{"formula": "CaVF5", "sg": "C2/c", "xc": "r2SCAN+U", "largest altermagnetic splitting [eV]": 0.02, "mean altermagnetic splitting [eV]": 0.005, "lead of the best altermagnetic order over the best other [meV per magnetic atom]": 0.0}
{"formula": "VNb2S4", "sg": "Pc", "xc": "r2SCAN+rVV10", "largest altermagnetic splitting [eV]": 0.13, "mean altermagnetic splitting [eV]": 0.020, "lead of the best altermagnetic order over the best other [meV per magnetic atom]": 0.0}